* Mg2GeO4 in Fd-3m, neutral Ge vacancy, 28-atom cell: MS2 net magnetic moment of the simulation cell (spin only) 4 μ_B
* ordered WSe1.25S0.75 in No. 8, Bi substituting for Se (site 3 of 5), 1 in 10: HSE06 (remark: doubtful: a missing or small moment may come from starting with too little spin, or none) net magnetic moment of the simulation cell (spin only) 0.000 μ_B, largest single-site spin moment (m_max) 0.000 μ_B
* baddeleyite-type TaNO, C substituting for N, 1 in 8: GGA-PBE net magnetic moment of the simulation cell (spin only) 0.999 μ_B, largest single-site spin moment (m_max) 0.231 μ_B
* Sb2S3, Sn substituting for Sb (3-fold site) in a sheet, 1 in 12: AM05 (remark: doubtful) net magnetic moment of the simulation cell (spin only) 0.500 μ_B, largest single-site spin moment (m_max) 0.130 μ_B
* Zn2GaAl3O8 in No. 166, neutral Al-site vacancy, 28-atom cell: LDA net magnetic moment of the simulation cell (spin only) 3 μ_B, largest single-site spin moment (m_max) 0.464 μ_B
* CsCl-type CsI in No. 221, neutral I-site vacancy, 32-atom cell: GGA-PBE net magnetic moment of the simulation cell (spin only) 0.961 μ_B, largest single-site spin moment (m_max) 0.007 μ_B
* Li2TaNbO6 in No. 146, Pd substituting for Li (site 2 of 2), 1 in 8: GGA-PBE net magnetic moment of the simulation cell (spin only) 1 μ_B, largest single-site spin moment (m_max) 0.708 μ_B
* CdTiCl6, Nb substituting for Ti in a sheet, 1 in 4: GGA-PBE net magnetic moment of the simulation cell (spin only) 1 μ_B, largest single-site spin moment (m_max) 0.555 μ_B
* HfSSe in No. 160, P substituting for Se (site 2 of 2), 1 in 8: GGA-PBE (remark: doubtful) net magnetic moment of the simulation cell (spin only) 0.485 μ_B, largest single-site spin moment (m_max) 0.082 μ_B
* ordered In0.6Al0.4N in No. 160, Pb substituting for In (site 2 of 3), 1 in 12: PBE0 (remark: doubtful) net magnetic moment of the simulation cell (spin only) 0.250 μ_B, largest single-site spin moment (m_max) 0.088 μ_B
* HfS2, neutral Hf vacancy in a sheet, 36-atom cell: GGA-PBEsol (remark: doubtful: the moment doesn't fit the electron count, so bands are partly filled on this k-mesh) net magnetic moment of the simulation cell (spin only) 2.982 μ_B, largest single-site spin moment (m_max) 0.234 μ_B
* Ni in Fm-3m, Zn substituting for Ni, 1 in 27: GGA-PBE (remark: doubtful) net magnetic moment of the simulation cell (spin only) 15.46 μ_B
* antiperovskite Ca3PbO, Cd substituting for Pb, 1 in 8: AM05+U (remark: doubtful: the moment doesn't fit the electron count, so bands are partly filled on this k-mesh) net magnetic moment of the simulation cell (spin only) 0.994 μ_B, largest single-site spin moment (m_max) 0.050 μ_B
* Cd3SSe2 in No. 156, Sb substituting for Cd (site 6 of 6), 1 in 18: GGA-PBE (remark: doubtful: the moment doesn't fit the electron count, so bands are partly filled on this k-mesh) net magnetic moment of the simulation cell (spin only) 0.778 μ_B, largest single-site spin moment (m_max) 0.167 μ_B
* Li7TaO6 in No. 146, Ni substituting for Li (site 3 of 3), 7.14% Ni: GGA-PBEsol net magnetic moment of the simulation cell (spin only) 1 μ_B, largest single-site spin moment (m_max) 0.959 μ_B
* Hf2Sn2S3Se5 in No. 6, neutral Se-site vacancy (site 4 of 5), 24-atom cell: r2SCAN+D3(BJ) (remark: doubtful) net magnetic moment of the simulation cell (spin only) 0.227 μ_B, largest single-site spin moment (m_max) 0.041 μ_B
* Zn2PI in No. 160, Si substituting for P, 1 in 7: PBEsol+D3 (remark: doubtful: the moment doesn't fit the electron count, so bands are partly filled on this k-mesh) net magnetic moment of the simulation cell (spin only) 0.533 μ_B, largest single-site spin moment (m_max) 0.124 μ_B
* cubic SrZrO3 in No. 221, N substituting for O, 8.33% N: GGA-PBE net magnetic moment of the simulation cell (spin only) 1 μ_B, largest single-site spin moment (m_max) 0.464 μ_B
* ordered Mg0.8Cd0.2Se in No. 8, neutral Mg-site vacancy (site 3 of 4), 30-atom cell: r²SCAN net magnetic moment of the simulation cell (spin only) 1.993 μ_B, largest single-site spin moment (m_max) 0.279 μ_B
* Bi2FeAlO6 in No. 146, neutral Bi-site vacancy (site 2 of 2), 40-atom cell: GGA-PBE (remark: not the ground state) net magnetic moment of the simulation cell (spin only) 17 μ_B, largest single-site spin moment (m_max) 3.643 μ_B
* ScCu2AlO4 in No. 10, neutral Cu-on-Sc antisite defect, 32-atom cell: GGA-PBE (remark: doubtful: the moment doesn't fit the electron count, so bands are partly filled on this k-mesh) net magnetic moment of the simulation cell (spin only) 1.611 μ_B, largest single-site spin moment (m_max) 0.664 μ_B
* InAlGaN3 in No. 25, neutral In-site vacancy (site 2 of 2), 24-atom cell: WC net magnetic moment of the simulation cell (spin only) 3 μ_B, largest single-site spin moment (m_max) 0.249 μ_B
* La4HfZr3O14 in No. 166, H substituting for O (next to 2 Zr), 1 in 28: GGA-PBEsol net magnetic moment of the simulation cell (spin only) 1 μ_B, largest single-site spin moment (m_max) 0.195 μ_B
* ordered GaP0.5As0.5 in No. 160, neutral native As interstitial, 32-atom cell: GGA-PBEsol (remark: doubtful) net magnetic moment of the simulation cell (spin only) 0.112 μ_B, largest single-site spin moment (m_max) 0.029 μ_B
* MnBi2Se2Te2 in P1, I substituting for Se (next to 3 Bi), 1 in 8: PBE+D3(BJ) (remark: doubtful) net magnetic moment of the simulation cell (spin only) 0.076 μ_B, largest single-site spin moment (m_max) 4.151 μ_B
* AgNO2 in No. 44, C substituting for N, 1 in 8: rVV10 net magnetic moment of the simulation cell (spin only) 1 μ_B, largest single-site spin moment (m_max) 0.083 μ_B
* Cd3ZnS2Se2 in No. 1, neutral Zn-site vacancy, 32-atom cell: r²SCAN (remark: doubtful: the moment doesn't fit the electron count, so bands are partly filled on this k-mesh) net magnetic moment of the simulation cell (spin only) 1.115 μ_B, largest single-site spin moment (m_max) 0.154 μ_B
* CdHgSTe in No. 156, neutral S-on-Cd antisite defect, 36-atom cell: GGA-PBEsol (remark: doubtful: the moment doesn't fit the electron count, so bands are partly filled on this k-mesh) net magnetic moment of the simulation cell (spin only) 1.675 μ_B, largest single-site spin moment (m_max) 0.338 μ_B
* GeSi2N4 in No. 6, neutral N-site vacancy (site 5 of 8), 28-atom cell: GGA-PBE (remark: doubtful) net magnetic moment of the simulation cell (spin only) 0.218 μ_B, largest single-site spin moment (m_max) 0.032 μ_B
* Ga7AlP6Sb2 in No. 6, neutral Ga-on-Sb antisite defect (next to 2 Al and 2 Ga), 32-atom cell: GGA-PBE (remark: doubtful: the moment doesn't fit the electron count, so bands are partly filled on this k-mesh) net magnetic moment of the simulation cell (spin only) 0.649 μ_B, largest single-site spin moment (m_max) 0.069 μ_B
* zinc blende AlP, neutral Al-site vacancy, 32-atom cell: PBE+D3(BJ) (remark: doubtful: the moment doesn't fit the electron count, so bands are partly filled on this k-mesh) net magnetic moment of the simulation cell (spin only) 1.889 μ_B, largest single-site spin moment (m_max) 0.169 μ_B
* AlHf2VO8 in No. 82, neutral Hf-site vacancy (site 1 of 2), 24-atom cell: PBE+U net magnetic moment of the simulation cell (spin only) 4 μ_B, largest single-site spin moment (m_max) 0.428 μ_B